Calculated properties

formula & symmetry & case & method & remark & result \\
\hline
trigonal MgZnS$_{2}$ & P3m1, no. 156 & SL with (m, n) = (3, 3) & r²SCAN+rVV10 & - & atomic volume 20.9 Å³ per atom \\
cubic NaSrSb & F$\bar{4}$3m, no. 216 & - & QSGW & - & theoretical energy band gap 2.76 eV \\
cubic TiTcNiAl & F$\bar{4}$3m, no. 216 & - & HSE06 & doubtful: it includes the strain energy of another functional's geometry & E$_{f}$ -0.68 eV/atom \\
rhombohedral Ti$_{2}$GaZn$_{3}$ & R$\bar{3}$m, no. 166 & - & HSE06 & - & net magnetic moment μ 0.44 μ_B/atom \\
rhombohedral CuCNSe & R3m, no. 160 & - & revTPSS & doubtful: it includes the strain energy of another functional's geometry & E$_{f}$ 0.34 eV/atom \\
Ta3Te & Pm-3n & - & HSEsol & - & theoretical energy band gap 0.00 eV \\
MoCo2Al3 & P4/mmm & - & SevenNet-l3i5 (machine-learned potential) & - & C44 112.2 GPa; highest zone-center phonon frequency of the computed cell 398.7 cm⁻¹; Voigt-Reuss-Hill Poisson ratio ν$_{VRH}$ 0.339; longitudinal acoustic velocity (polycrystalline average) 6.501 km s⁻¹; transverse elastic wave velocity in the polycrystal 3.205 km s⁻¹; θ$_{D}$ from elastic constants 458.5 K \\
CoNiSi & Pnma & - & PBEsol & - & density of electronic states g(E) within roughly 0.4 eV on either side of the Fermi level 0.788 states/eV per atom \\
Sc3Pt2 & P-3m1 & - & r²SCAN+SOC & - & density of electronic states g(E) within roughly 0.4 eV on either side of the Fermi level 0.508 states/eV per atom \\
LaLuO3 & P2/c & 2 + 2 superlattice & PBEsol & - & atomic volume 14.2 Å³ per atom \\
tetragonal CoSiGe & P4/nbm, no. 125 & SL with (m, n) = (2, 2) & PBEsol & - & density of electronic states g(E) within roughly 0.4 eV on either side of the Fermi level 0.393 states/eV per atom \\
tetragonal TaAgCu$_{2}$ & I4/mmm, no. 139 & - & PBEsol & - & E$_{f}$ 0.18 eV/atom \\